First-principles data

[PBEsol on HSE06 geometries] cubic indium oxide, N_O-N_O, charge +3, spin 1/2, about C1 symmetry, nucleus: In with 4 O at 2.06 to 2.12 Å and 2 N at 2.34 to 2.40 Å, 2.4 Å from the atom with the most spin: CQ(¹¹⁵In) = 484 MHz, Voronoi spin population of the atom = 0.012 electrons
[DD-PBE0 on HSE06 geometries] IGZO (space group P2/m), point defect S_O, Ga and Zn ordered in rows, charge +3, spin 1/2, on the O site with 3 In and 1 Zn at a mean 2.12 Å, about C1 symmetry, nucleus: In with 6 O at 2.14 to 2.23 Å, 4.22 Å from the atom with the most spin (remark: this charge is never the stable one): CQ(¹¹⁵In) = 181 MHz, Voronoi spin population of the atom = 0.007 electrons